DFT results

DFT (r2SCAN) predicts that an O₂Si≡Si• centre near the SiO2/Si(111) interface (1.4 Å into the amorphous SiO2 from interface 1, total charge 0, reaction: Si• + HF → Si-F + H) (remark: one path at one site in one model; the released atom ends up bonded, not free; not checked against measurements) has a forward energy barrier of 0.11 eV.